First-principles data

GGA-PBEsol predicts that RhPt (P4/nmm, tetragonal) (remark: without LO-TO splitting) has a top optical phonon of 240 cm-1. PET-OMAD-S (machine-learned potential) predicts that Mg4Pt3AuGa2 (C2, monoclinic) (+2% biaxial strain parallel to (001)) (remark: without LO-TO splitting) has a top optical phonon of 282 cm-1.